Computed values

| crystal | space group | theory | remark | ratio of bulk modulus to shear modulus | longitudinal sound velocity [km/s] | S-wave velocity VS [km/s] | average sound velocity [km/s] | characteristic Debye temperature Θ [K] | amorphous limit of the lattice thermal conductivity [W m⁻¹ K⁻¹] |
|---|---|---|---|---|---|---|---|---|---|
| TmCuSi | #194 | r²SCAN | metallic, and in good metals electrons carry most of the heat | 1.62 | 4.87 | 2.83 | 3.14 | 359 | 0.86 |